Calculated properties

According to r2SCAN on HSE06 geometries, Ni on Hf's site in monoclinic HfO2 in P21/c (charge 0, spin 1, about C1 symmetry, nucleus: O with 1 Ni at 1.86 Å and 2 Hf at 2.05 to 2.12 Å, 1.86 Å from the atom with the most spin) (remark: the ground state is unsure) has a CQ(¹⁷O) of -5.77 MHz and a spin-up minus spin-down electron count in the atom's Voronoi cell of -0.018 electrons.
According to r2SCAN on HSE06 geometries, a Zr–vacancy defect pair (ZrSi–VO) in alpha-quartz silicon dioxide (charge +1, spin 1/2, about C1 symmetry, nucleus: O with 2 Si at 1.59 to 1.65 Å, 1.59 Å from the atom with the most spin) (remark: this charge is never the stable one) has a CQ(¹⁷O) of -4.95 MHz and a spin-up minus spin-down electron count in the atom's Voronoi cell of 0.076 electrons.